InGaZnO4 (P2/m), Al on Ga's site next to interstitial O, Ga and Zn ordered in rows, charge +1, spin 1/2, about Cs symmetry, nucleus: Ga with 5 O at 1.89 to 2.06 Å, 4.28 Å from the atom with the most spin by DD-PBE0 on HSE06 geometries (remark: the isotropic part lacks core polarization) => A_iso(⁶⁹Ga) -1.29 MHz, ⁶⁹Ga anisotropic hyperfine parameter b (A∥ = a + 2b) 0.15 MHz
GaN, Ti_{i} defect, charge +1, spin 3/2, about C3v symmetry, nucleus: Ga with 4 N at 1.92 to 2.04 Å and 1 Ti at 2.56 Å, 2.56 Å from the atom with the most spin, mean of 3 alike by r2SCAN on HSE06 geometries (remark: the ground state is unsure; the isotropic part lacks core polarization; in a test radical the isotropic part was over 25% off the all-electron value) => A_iso(⁶⁹Ga) -9.77 MHz, ⁶⁹Ga anisotropic hyperfine parameter b (A∥ = a + 2b) 3.02 MHz
beta-Ga2O3, O_{i} defect, charge -1, spin 1/2, about Ci symmetry, nucleus: Ga with 4 O at 1.83 to 1.91 Å, 4.58 Å from the atom with the most spin, mean of 2 alike by DD-PBE0 on HSE06 geometries (remark: this charge is never the stable one; the isotropic part lacks core polarization) => A_iso(⁶⁹Ga) -5.90 MHz, ⁶⁹Ga anisotropic hyperfine parameter b (A∥ = a + 2b) 0.39 MHz
GaP, V_{Ga} defect, charge -2, spin 1/2, about C3v symmetry, nucleus: Ga with 4 P at 2.36 to 2.37 Å, 5.93 Å from the atom with the most spin, mean of 3 alike by r2SCAN on HSE06 geometries (remark: the isotropic part lacks core polarization; in a test radical the isotropic part was over 25% off the all-electron value) => A_iso(⁶⁹Ga) 7.42 MHz, ⁶⁹Ga anisotropic hyperfine parameter b (A∥ = a + 2b) 2.36 MHz
zinc-blende GaAs (F-43m), interstitial H, charge 0, spin 1/2, about C3v symmetry, nucleus: Ga with 4 As at 2.44 to 2.46 Å, 5.86 Å from the atom with the most spin, mean of 3 alike by r2SCAN on HSE06 geometries (remark: this charge is never the stable one; the isotropic part lacks core polarization; in a test radical the isotropic part was over 25% off the all-electron value) => A_iso(⁶⁹Ga) 101 MHz, ⁶⁹Ga anisotropic hyperfine parameter b (A∥ = a + 2b) 3.12 MHz